Calculated properties

HSE06 ΔSCF on r2SCAN+rVV10 geometries predicts that a Ru atom (bonded to 9 C, and to Ga of the surface) of intact adsorbed RuCp2 on clean (10-10)-oriented GaN surface (adsorption density 1.01 nm⁻²) (remark: its lab check passed, but had no case like this; partly dissociated, with a bond stretched by over 18%; its calibration, in a metal, may not carry over; less sure for a transition metal in a compound) has a Ru 3d5/2 core ionization energy (relative to the vacuum level of the surface with no adsorbate, calibrated using one experimental peak) of 285.32 eV.
r2SCAN ΔSCF on r2SCAN+rVV10 geometries gives a Ru atom (in HO3Ru; bonded to 3 O, and to 2 Ge of the surface) of reacted RuO4 (split into GeHO3Ru (with GeH from the slab, on Ge) and O (on Ge)) on Ge(100)-(2×1), with one H on each dimer atom (coverage 0.78 per nm²) (remark: its lab check passed, but had no case like this; its calibration, in a metal, may not carry over; other products may be lower; less sure, as electrons probably drifted into a level that the hole pulls down; less sure for a transition metal in a compound) a Ru 3d5/2 core ionization energy (relative to the vacuum level of the surface with no adsorbate, calibrated using one experimental peak) of 286.90 eV.
r2SCAN ΔSCF on r2SCAN+rVV10 geometries gives a Ru atom (in HORu; bonded to O, and to 2 O of the surface) of the adsorbed product of the step O-Ru(EtCp)* + H2O + H2O → O-Ru(OH)* + EtCpH + H2O (earlier: Ru(EtCp)(dmpd) binds at O-H and loses dmpd as Hdmpd; dmpd = 2,4-dimethylpentadienyl) on α-cristobalite SiO2(101) surface with 4.9 single silanol groups per nm² (adsorption density 0.61 nm⁻²) (remark: its lab check passed, but had no case like this; its calibration, in a metal, may not carry over; the product may have lower forms; less sure, as electrons probably drifted into a level that the hole pulls down; about the mean of a spin-split line; functionals disagree widely; less sure for a transition metal in a compound) a Ru 3d5/2 core ionization energy (relative to the vacuum level of the surface with no adsorbate, calibrated using one experimental peak) of 288.98 eV.
r2SCAN ΔSCF on r2SCAN+rVV10 geometries gives a surface Ru atom (bonded to O and 9 Ru, and to O of the adsorbate; 1.1 Å below the adsorbate-free surface's top heavy atom) beside intact adsorbed (3-aminopropyl)triethoxysilane on Ru(0001), with a quarter layer of O in hcp hollows (2×2) (coverage 0.57 per nm²) (remark: its lab check passed, but had no case like this) a Ru 3d5/2 core-level binding energy (CLBE, Fermi-level reference, aligned to one measured peak) of 280.14 eV, a ruthenium 3d5/2 core-electron binding energy shift (ΔCEBE) from the same level in the substrate of 0.15 eV, a Ru 3d5/2 BE shift from the substrate line (initial-state part only) of 0.21 eV and a relaxation contribution to the Ru 3d5/2 chemical shift with respect to the substrate peak of -0.06 eV.
r2SCAN ΔSCF on r2SCAN+rVV10 geometries predicts that a Ru atom (bonded to 10 C) of intact adsorbed RuCp2 on clean (001)-oriented monoclinic HfO2 surface (adsorption density 0.95 nm⁻²) (remark: its lab check passed, but had no case like this; the surface is metastable, as it has a lower form; its calibration, in a metal, may not carry over; a bond of the surface opens; less sure for a transition metal in a compound) has a Ru 3d5/2 core ionization energy (relative to the vacuum level of the surface with no adsorbate, calibrated using one experimental peak) of 286.35 eV.
RPBE ΔSCF on r2SCAN+rVV10 geometries gives a Ru atom (bonded to 4 C, and to 2 Si and 2 Ti of the surface) of intact adsorbed RuCp2 on bare C54-phase TiSi2(001) (adsorption density 0.64 nm⁻²) (remark: its lab check passed, but had no case like this; the thin slab distorts; the surface is metastable, as it has a lower form; partly dissociated, with a bond stretched by over 18%; its calibration, in a metal, may not carry over; a bond of the surface opens; less sure for a transition metal in a compound) a Ru 3d5/2 core-level binding energy (CLBE, Fermi-level reference, aligned to one measured peak) of 279.24 eV.